Computed values

Task: estimate the PBEsol + defect scattering theory result for Ta on Al's site in Al (Fm-3m).
Answer: specific residual resistivity (dilute limit) 6.85 μΩ cm per at.%

Q: What does a collision-limit estimate on ωB97M(2)//PBE0-D3(BJ) give for the gas-phase reaction [In(NHtBu)3]2 → 2 In(NHtBu)3 (remark: not checked against measurements)?
A: The log10 of an upper bound on the high-pressure rate constant in s⁻¹ at 200 °C is -0.5, the log10 of an upper bound on the high-pressure rate constant in s⁻¹ at 300 °C is 3.6 and the log10 of an upper bound on the high-pressure rate constant in s⁻¹ at 400 °C is 6.4.

Q: What does DLPNO-CCSD(T)/CBS//B3LYP-D4 plus ωB97M-V/SMD solvation give for the aqueous cleavage of the Si-C bond of Si(OH)3-C2H5 (a cluster model of a low-k film, as made or after a plasma) by HF (3 further explicit waters, etchant at 1 mol/L, an alternative to the lowest path found, dissociative path) (remark: this method missed its lab check; a structure keeps a stray imaginary mode)?
A: The Δ‡G at 25 °C (greatest increase from the reactants or any preceding local minimum) is 183.1 kJ mol⁻¹.

Task: estimate the a mean-field microkinetic model on optB88-vdW//rev-vdW-DF2 (worse than guessing on published processes) result for thermal ALD of molybdenum films on Mo(110) from Mo(C6H6)2, with HCHO as the second reactant (doses: 10 Pa for 2 s then 100 Pa for 10 s, with 5 s purges) (remark: this model missed its lab check; the model has no sink for the precursor's carbon, so any that stays limits growth; saturation is unsure, as dense layers rebuild the surface; no growth of Mo, with solid C favoured; that may be false, as this functional puts deposition too far uphill; the precursor alone deposits more if its residues can form a compound).
Answer: net per-cycle Mo growth at 400 °C 0.00 atoms/nm²

Q: What does HSE give for P on Nb's site in ferroelectric LiNbO3 (R3c) (remark: this charge state isn't settled)?
A: The d_min(P–O), q = -2 is 1.62 angstrom and the P off-site displacement, q = -2 is 0.41 angstrom.

Task: estimate the rev-vdW-DF2 result for Rh(C2H4)Cl2 on Rh(111) (remark: this method missed its lab check).
Answer: ΔE_form (ref. Rh(s), CH4(g), HCl(g), H2(g)) -0.13 eV

Task: estimate the PBE0-D3(BJ)//ωB97X-D3(BJ) result for the gas-phase ion-pair formation e⁻ + SiCpCl3 → SiCl3⁻ + Cp⁺ + e⁻ (remark: not checked against measurements).
Answer: thermochemical threshold Eth(0 K) 8.51 eV

Task: estimate the RPBE//rev-vdW-DF2 result for the SiN(C(CH3)(NCH3))(CH3) surface species on (100)-oriented, Ni-terminated delta-Ni2Si (axes chosen so that b < a < c) (remark: the same calculation in rev-vdW-DF2 missed its lab check; the surface itself rearranges).
Answer: E_f (vs. CH4(g), NH3(g), SiH4(g), H2(g)) 3.95 eV

Task: estimate the r²SCAN+rVV10 result for Zr(NMe2)4 adsorbed on W(110), with half a layer of O in threefold hollows (2×1) (non-dissociative adsorption, θ = 0.88 nm⁻²) (remark: not checked against measurements; partly dissociated, with a bond stretched by over 18%).
Answer: ΔE_ads (negative means binding) -3.13 eV

Task: estimate the ωB97M-V//r²SCAN+rVV10 result for the ligand transfer F* + Al(CH3)3 → CH3* + AlF(CH3)2, which hands CH3 to a top Al atom (originally bonded to 5 F) on amorphous-phase AlF3 (in-plane supercell area: 1.39 nm2) (remark: r2SCAN+rVV10 missed its lab check on barriers; a higher saddle may lie on the way; one site of one small amorphous model).
Answer: activation energy from the adsorbed state 0.09 eV, transition-state energy relative to the separated reactants -0.68 eV, reverse activation barrier relative to the adsorbed products 0.83 eV and largest cumulative energy rise from any state to a later one on the reaction and desorption pathway 1.25 eV

Task: estimate the ωB97M-V//ωB97X-D3(BJ) result for the gas-phase dissociative electron attachment e⁻ + SeH(OiPr) → SeH + OiPr⁻ (remark: not checked against measurements).
Answer: thermochemical threshold Eth(0 K) 0.43 eV

Task: estimate the DD-RSH-CAM result for a P substitutional on Nb in ζ-Nb2O5.
Answer: (0/2+) transition level above the valence band 2.28 eV, (0/2+) transition level below the conduction band 2.69 eV, (2-/0) transition level above the valence band 4.51 eV and (2-/0) transition level below the conduction band 0.46 eV

Task: estimate the r²SCAN-D4//ωB97X-D3(BJ) (ωB97X-V for some structures) result for an intermediate minimum on the potential energy surface for the gas-phase ligand exchange WOF4 + BH3 → WH(O)F3 + BH2F (singlet, both breaking and forming bonds present) (remark: not checked against measurements).
Answer: enthalpy relative to the separated reactants at 298 K -48.3 kJ mol⁻¹

Q: What does HSE give for wurtzite GaN with Sc on 37.5% of the cation sites (stress-free, one quasi-random Ga30Sc18N48 cell) (remark: this method missed its lab check)?
A: The theoretical bandgap energy (counting any defect levels) is 3.76 eV.

Task: estimate the r²SCAN result for a Ta substitutional on Si in TiSi2 (Fddd) (remark: not checked against measurements).
Answer: solution energy of Ta relative to bulk Ta and bulk Si 1.50 eV

Task: estimate the GGA-PBEsol result for tetragonal (P42/nmc) ZrO2 doped with Sn on 6.25% of the cation sites, plus uncompensated vacancies on 1.56% of the O sites (fully relaxed, single Zr30Sn2O63 SQS) (remark: the same calculation in r2SCAN+rVV10 missed its lab check).
Answer: mean static dielectric constant at fixed strain 51.8, lowest principal clamped static permittivity ε^S 20.4, intermediate principal static κ at fixed strain 64.2 and highest principal component of the static clamped-strain permittivity 70.6